Calculated properties

Formula; System; Method; Remark; Isotropic HFCC of ⁸⁹Y [MHz]; Anisotropic ⁸⁹Y hyperfine parameter b (A∥ = a + 2b) [MHz]
cubic Y2O3; bismuth substituting for yttrium (BiY), charge +1, spin 1/2, on the Y site with 6 O at a mean 2.28 Å, about S6 symmetry, nucleus: Y with 6 O at 2.28 to 2.30 Å, 5.31 Å from the atom with the most spin, mean of 6 alike; HSE06; "this charge is never the stable one; the isotropic part lacks core polarization"; -0.81; -0.05